With HSE06, we obtain for BiCa8SbTe4Br2 in C222 (remark: doubtful: it includes the strain energy of another functional's geometry) a formation energy per atom of -1.65 eV atom⁻¹. With GGA-PBEsol, we obtain for Mg incorporated on the Ag sublattice in CdAg2SiS2Se2 in C2 (1 in 8) a ΔE_sub of -1.08 eV. Calculations on the (11-20) surface plane of Al2Pd4Mg3 in P-3m1 (8.7 Å film) with HSE06 (remark: doubtful) yield a N(E) within ~0.2 eV of E_F of 0.385 states/eV per atom. With GGA-PBEsol, we obtain for PtV3Zr2 in P6_3/mmc (remark: without LO-TO splitting) a highest optical phonon frequency at Γ of 319 cm^-1. Calculations on Au incorporated on the Pb sublattice (site 7 of 7) in Pb7S4Se3 in Cm (1 in 21) with r²SCAN yield a lattice parameter a of 7.440 Å, a b-axis length of 4.277 Å, a lattice parameter c of 24.44 Å, an average distance from the dopant site to its 6 nearest neighbors of 2.962 Å and a change in average atomic volume of -0.637 %. With MS-B86bl, we obtain for the (001) surface of HfTiN in C2/m (19.4 Å film) (remark: doubtful: it includes the strain energy of another functional's geometry) an E_surf of 1.81 J/m^2. Calculations on CrNi5 in P4/mmm with HSE12 (remark: doubtful) yield a magnetic moment per atom of 1.18 μB per atom. With SevenNet-l3i5+D3(BJ) (machine-learned potential), we obtain for NbTaAlLaO8 in P2 a highest Γ-point phonon frequency of the simulation cell of 797.5 cm^-1.